Formula & Case & Functional & Remark & Energy relative to 0.75 rock-salt MgO + 0.25 rock-salt SrO [meV per formula unit] \\
\hline
rock-salt MgO with 4 Sr for Mg in 16 formula units & one quasi-random cell, stress-free & HSE06 on r2SCAN+rVV10 geometries & not checked against measurements & 417.4 \\